Calculated properties

alpha-Al2O3 (R-3c), Ca on Al's site next to a vacancy of O, charge 0, spin 1/2, about C1 symmetry, nucleus: Ca with 5 O at 2.09 to 2.44 Å, part of the defect, 3.03 Å from the atom with the most spin
functional: PBEsol on HSE06 geometries
remark: the isotropic part lacks core polarization
isotropic ⁴³Ca hyperfine coupling a: -74.5 MHz
anisotropic ⁴³Ca hyperfine constant b (A∥ = a + 2b): -7.17 MHz

reaction Ta((CH3)3CN)(N(CH3)2)(NH3)* → Ta((CH3)3CN)(N(CH3)2)(NH2)* + H* on N-terminated ε-TaN(10-11)
functional: rev-vdW-DF2
remark: this method puts whole depositions too far uphill
ΔE_rxn (species adsorbed separately): -1.40 eV

F/Mo(100) at a coverage of 2.5 atoms/nm², recoil ejection of Mo from the surface, outward normal recoil of Mo (9 Mo-Mo, 1 Mo-F surface bonds, depth 1.70 Å below the top atom), cell area 0.79 nm², 0 K
functional: PBEsol on r²SCAN geometries
remark: the same calculation in r2SCAN missed its lab check on differences between elements' cohesive energies
energy required to fully detach neutral Mo without re-optimisation of any atomic positions: 8.71 eV

amorphous In-Ga-Zn oxide (In:Ga:Zn = 3:1:1), Zn atom (bonded to 5 O; 3.99 Å from the defect) at an O vacancy holding two H (charge +2; as one H on metal and a hydroxyl; the missing O was bonded to 1 In and 2 Ga; nearest metals Ga at 1.9 Å, Ga at 2.2 Å, In at 2.8 Å, In at 3.4 Å and In at 3.5 Å)
functional: r²SCAN
remark: such values missed their lab check; a learned potential made the glass
zinc-67 quadrupolar coupling C_Q: -18.9 MHz
EFG tensor asymmetry: 0.09

(100) HfF4, reaction Hf(dmae)3* + F* → Hf vacancy + HfF(dmae)3(g) (dmae = 2-dimethylaminoethoxide) at a top Hf atom (originally bonded to 6 F), 1.52 nm² supercell
functional: r²SCAN+rVV10
remark: not checked against measurements; a state may be metastable
ΔE_des of the etch product: 4.49 eV

polar orthorhombic (Pca21) HfO2 with La on 6.25% of the cation sites and W on 3.12% of the cation sites, stress-free, one quasi-random Hf29La2WO64 cell
functional: r²SCAN
remark: not checked against measurements
direction-averaged optical permittivity: 4.77

amorphous mixed oxide of indium, gallium and zinc in the atomic proportions 1:4:1, O atom (of a hydroxyl; neighbours Ga at 1.97 Å (which has 4 O), Ga at 2.04 Å (4 O), Zn at 2.09 Å (4 O); H at 1.002 Å; 1.0 Å from the defect) at interstitial H (charge -1; as a hydroxyl; nearest metals Ga at 2.3 Å, Zn at 2.6 Å, Ga at 2.6 Å, In at 2.8 Å and Zn at 2.9 Å)
functional: r²SCAN
remark: such values missed their lab check; a learned potential made the glass; metals trap two of the electrons, and in HSE06 such forms are almost never as stable as charge +1; includes a lasting rearrangement of the glass
¹⁷O NMR quadrupolar coupling parameter C_Q: -4.37 MHz
EFG tensor asymmetry: 0.79

interstitially incorporated Co in amorphous Zn2SiO4, averaged over the lowest-energy site in each cell
functional: r²SCAN+rVV10 on r²SCAN geometries
remark: not checked against measurements; a learned potential made the glass
(3+/2+) triple donor level above the valence band: 0.03 eV

4H-silicon carbide, N substituting for C neighboring As substituting for Si, charge-state-specific ground-state geometry
functional: DD-r²SCAN
remark: not checked against measurements
lowest eigenvalue of the elastic dipole tensor in charge state 0 (positive for lattice expansion): 0.0 eV
intermediate eigenvalue of the elastic dipole tensor in charge state 0 (positive for lattice expansion): 1.5 eV
maximum eigenvalue of the elastic dipole tensor P_ij for q = 0 (positive = expansive): 22.2 eV

monoclinic InGaZnO4 (IGZO) (P2/m), Os substituting for Ga, Ga and Zn ordered in rows, charge 0, spin 3/2, about Cs symmetry, nucleus: O with 2 Ga at 1.87 to 2.14 Å and 2 Zn at 1.98 Å, 3.63 Å from the atom with the most spin
functional: PBEsol on HSE06 geometries
isotropic ¹⁷O HFCC: -7.69 MHz
¹⁷O anisotropic HFCC A_aniso (A∥ = A_iso + 2A_aniso): -0.80 MHz
¹⁷O nuclear quadrupole coupling e²Qq/h: -2.30 MHz
spin density integrated over the atom's Voronoi cell: 0.018 electrons

TiN(111), with a full layer of O in the places of the next N, and H on one O in three, intact adsorbed CF2, coverage 1.08 per nm²
functional: r²SCAN on r²SCAN+rVV10 geometries
remark: an idealized termination; at best metastable, as a reacted form is lower
work function after adsorption: 4.03 eV

3-atom Pd cluster adsorbed on H-passivated Si(100)-2×1, one H bonded to every dimer atom, lowest-energy configuration found, surface reaction allowed
functional: PBEsol
remark: the same calculation in r2SCAN+rVV10 missed its lab check; an atom lies within the surface; it reacts with the surface, and a lower structure may well be missing
per-atom dissociation energy of the supported cluster into isolated adatoms: 0.00 eV
per-atom energy with the bulk metal as zero: 0.10 eV
E_bind per atom, free-atom reference (positive = stable): 4.34 eV

reaction NiCp2(g) + 25 O3(g) → Ni(s) + 10 CO2(g) + 25 O2(g) + 5 H2O(g)
functional: ωB97M(2) with measured sublimation enthalpies
remark: the same calculation in ωB97M-V missed its lab check
ΔH_rxn(298 K): -101.34 eV

HfZrO4 (HZO) (Pc), N interstitial, total spin moment of 0 μB in the +3 charge state and 1 μB in the +2 charge state, with a metastable structure in the +3 charge state
functional: r²SCAN
mass-weighted displacement ΔQ between charge states +3 and +2: 2.61 amu^½ Å
maximum atomic displacement between charge states +3 and +2: 0.31 Å

2-atom Ir cluster on hydroxylated monoclinic HfO2(-111), with 2.3 terminal OH and 2.3 bridging OH per nm², lowest-energy configuration found, surface reaction allowed
functional: r²SCAN+rVV10
remark: it reacts with the surface, and a lower structure may well be missing
minimum distance to surface H atoms: 1.62 Å
Bader charge transfer from the cluster to the support (positive when the cluster loses electrons): 0.51 e
cluster net spin magnetic moment from Hirshfeld analysis: 1.6 μ_B
E_adh, frozen free-cluster reference (positive = bound): 5.41 eV

cubic Cu (copper) (Fm-3m), substitutional Ni-Cl pair (both on Cu sites), 4.41 Å pair in a 108-site cell, parent sites 4.37 Å apart, 2 host atoms common to both first shells
functional: r²SCAN
Ni site moment, m(Ni): 0.00 μ_B
Cl site moment, m(Cl): 0.00 μ_B

tetragonal STO, Au substituting for Ti, total magnetic moment 0 μB for q = +1 and 1 μB for q = 0
functional: DD-r²SCAN
remark: one charge is never the lowest (negative U); depends on the cell's size; may include a distortion of the host itself; such values missed their lab check
emission bandwidth at 0 K for hole capture by a center of charge 0: 0.56 eV

cubic Co (cobalt) (Fm-3m), Al impurity on the (111) surface, unreconstructed stepped (332) surface, 11.3 Å wide terraces, close-packed B steps with triangular microfacets, one step-edge Co replaced by Al every 7.3 Å along the edge
functional: PBEsol
remark: converged only to about 0.04 eV
work-function shift Δφ with respect to the clean surface: 0.00 eV

Re(0001) (clean surface), ordered monolayer of the thiol C10H5F17S (R-SH → RS* + ½ H2, R = 1H,1H,2H,2H-perfluorodecyl), grafting density 3.81 molecules/nm², 1 per simulation cell
functional: r²SCAN+rVV10 on rev-vdW-DF2 geometries
remark: this kind of calculation missed its lab check; such changes were mostly too negative
ΔWF upon coating: -0.48 eV

bare β-Ga2O3(010), band of the symmetric Si-C stretch of CH3 bonded to Si (one mode per cell) at the reacting site after the step SiMe3(NMe2) → SiMe3* + NMe2*, 1.4 nm² cell
functional: rev-vdW-DF2
remark: such values missed their lab check in r2SCAN+rVV10; the product may have lower forms
harmonic vibrational frequency: 606 cm^-1

adsorbed (CH3)2NNH2 splitting into adsorbed N(CH3)2 and NH2 on Ir(111) predosed with 1.9 (Cp) per nm², supercell area of 1.61 nm²
functional: r²SCAN+rVV10//rev-vdW-DF2
remark: the same calculation in rev-vdW-DF2 missed its lab check on clean surfaces' barriers; the layer has a lower arrangement that the search missed
activation energy from the adsorbed reactant: 0.24 eV

α-cristobalite SiO2(101) with 4.9 single silanols per nm², reaction Ga-O-H* + Sn(NMe2)4 → Ga-O-Sn(NMe2)3* + HNMe2 (next cycle's ligand exchange; following O-H* + GaMe3 → O-GaMe2* + CH4 and then O-GaMe2* + H2O → O-GaMe(OH)* + CH4 and then O-GaMe(OH)* + H2O → O-Ga(OH)2* + CH4; the grafted Ga is bonded to one O and one OH of the surface), 1.63 nm² cell
functional: r²SCAN+rVV10
remark: the starting surface has a lower form
calculated pre-reaction bandgap of the thin slab with surface states included: 6.05 eV
calculated thin-slab E_g at the TS including surface states: 3.30 eV
calculated post-reaction bandgap of the thin slab with surface states included and any volatile product desorbed: 3.27 eV

hexagonal La2O3 (P-3m1), Y on La's site next to a vacancy of O, charge -1, spin 1/2, on the O site with 6 La at a mean 2.73 Å, about C1 symmetry, nucleus: O with 1 Y at 2.29 Å and 3 La at 2.31 to 2.35 Å, 4.56 Å from the atom with the most spin
functional: PBEsol on HSE06 geometries
remark: this charge is never the stable one; the defect's images may have set the spin's place
isotropic ¹⁷O HFCC: -0.40 MHz
¹⁷O anisotropic HFCC A_aniso (A∥ = A_iso + 2A_aniso): -2.72 MHz
¹⁷O nuclear quadrupole coupling e²Qq/h: 0.79 MHz
spin density integrated over the atom's Voronoi cell: 0.052 electrons

La diffusion in bulk Rh
functional: r²SCAN
remark: this method missed its lab check
ΔE_sub of La relative to the most stable La state there: 0.00 eV
relative energy of the substitutional La–vacancy pair on Rh sites, referenced to the most stable La state there: 0.64 eV

Zn2SnO4 (P4122) containing 7.7×10²⁰ cm⁻³ substitutional Sb on Zn sites (3.12% site fraction), uncharged dopants in a regular array, each next to 4 oxygen atoms, r2SCAN lattice as before doping, point symmetry 2 at the dopant, SOC ignored
functional: r²SCAN
remark: not checked against measurements; the Fermi level is uncertain
Fermi level relative to the conduction band minimum: 0.737 eV

cubic BN (boron nitride) (F-43m), Ni substituting for B, charge +1, spin 1, about Cs symmetry, nucleus: B with 4 N at 1.55 to 1.57 Å, 2.58 Å from the atom with the most spin
functional: PBEsol on HSE06 geometries
isotropic ¹¹B hyperfine coupling constant: -2.96 MHz
¹¹B anisotropic hyperfine constant b (A∥ = a + 2b): 1.03 MHz
boron-11 quadrupole coupling constant (QCC): -0.28 MHz
spin density integrated over the atom's Voronoi cell: 0.001 electrons

CH3OH on CH3-precovered Ru(0001) (5.9 CH3/nm²), supercell area of 1.02 nm²
functional: rev-vdW-DF2
remark: this method missed its lab check on clean surfaces
adsorbate binding energy (negative = attractive): -0.46 eV
adsorption energy relative to that on the clean surface (positive = destabilized): 0.30 eV

gaseous RhCp(NCMe), name: (acetonitrile)(cyclopentadienyl)rhodium
functional: B2GP-PLYP-D3(BJ)//ωB97X-D3(BJ)
remark: not checked against measurements
ionization energy without geometry relaxation: 7.57 eV
IE_ad (rearranged cation structure): 6.19 eV
vertical electron affinity: 0.65 eV
anion vertical detachment energy: 1.31 eV

the second transition state in the aqueous oxidation of the Si-Ge bond of SiH(GeH3)2-GeH3 (a cluster model of SiGe) by H2O2 with HF, 3 further explicit waters, etchant at 1 mol/L, its parts already together, multistep oxidation; at this point: Ge-O forms, Si-Ge breaks, O-O breaks and 2 H transfers
functional: B3LYP-D4/C-PCM
length of the Si–Ge bond to the leaving group: 2.526 Å
abs(ν_imag): 501 cm^-1

amorphous In-Ga oxide (In:Ga = 1:2), O atom (bonded to 2 In and 2 Ga; 3.52 Å from the defect) at an O vacancy holding two H (charge +2; as one H on metal and a hydroxyl; the missing O was bonded to 3 Ga; nearest metals Ga at 2.0 Å, Ga at 2.1 Å, Ga at 2.3 Å, Ga at 2.8 Å and Ga at 3.1 Å)
functional: r²SCAN
remark: not checked against measurements; a learned potential made the glass; without the cell's charged background, about 0.2 eV higher per unit of positive charge; with the core hole its sign may differ
O 1s binding energy shift without final-state effects, relative to the O average in the defect-free film: 0.29 eV
ΔE_B(O 1s, initial state) with respect to the same site in the defect-free cell: 0.49 eV

a-GeSe, one H2 molecule, at one cell's bottleneck, in a ring of 9 Ge and 4 Se atoms, centred 1.89 Å from the nearest atom of the undisturbed glass, closest contact H to Ge 2.56 Å, at the transition state
functional: r²SCAN+rVV10
remark: a learned potential made the glass; a lower path may be missing
net molecular charge (Bader): -0.05 e
intramolecular bond length: 0.748 Å
maximum displacement d_max of any glass atom: 0.70 Å
energy cost of deforming the glass: 0.38 eV

cubic yttria, N substituting for O neighboring Ca substituting for Y, charge +2, spin 1, on the Y site with 6 O at a mean 2.28 Å, about C1 symmetry, nucleus: O with 1 N at 1.26 Å, 1 Ca at 2.39 Å and 2 Y at 2.62 to 2.63 Å, 1.26 Å from the atom with the most spin
functional: r²SCAN on HSE06 geometries
¹⁷O nuclear quadrupole coupling e²Qq/h: -7.93 MHz
spin density integrated over the atom's Voronoi cell: 0.537 electrons